First-principles data

Crystal	Space group	System	Functional	Lattice constant a [Å]	Lattice constant b [Å]	Lattice constant c [Å]	Mean distance from the doped site to its 4 nearest neighbours [Å]	Change in volume per atom [%]
monoclinic InGa₅As₆	Pm	substitutional Si on the As site (site 2 of 6), 1 in 24	DFT-PBEsol	7.018	4.041	9.928	2.388	-0.196